1. reactant complex of the gas-phase reaction Si(CH3)3(NHSi(CH3)3) + Si(OH)(OSiH3)3 → Si(OH)(CH3)3 + Si(CH3)3(NHSi(OSiH3)3), singlet; second reactant: a molecular model of a lone silanol; surface modeled: silica: ωB97X-D3(BJ) d(Si–N) for the bond formed by the reaction 3.77 angstrom, Si-N Mayer bond order (bond formed by the reaction) 0.00
2. product complex of the gas-phase reaction Si(CH3)2(N(CH3)2)2 + HOSiH2OSiH2OH → Si(CH3)2(N(CH3)2)(OSiH2OSiH2OH) + HN(CH3)2, singlet; second reactant: a molecular model of a pair of neighbouring silanols; surface modeled: silica: ωB97X-D3(BJ) Si-N bond length (bond that breaks during the reaction) 3.76 angstrom, Mayer bond order of the Si–N bond broken in the reaction 0.00, H-O bond length (bond that breaks during the reaction) 2.82 angstrom, Mayer bond order of the H–O bond broken in the reaction 0.00, d(Si–O) for the bond formed by the reaction 1.65 angstrom, Si-O Mayer bond order (bond formed by the reaction) 1.06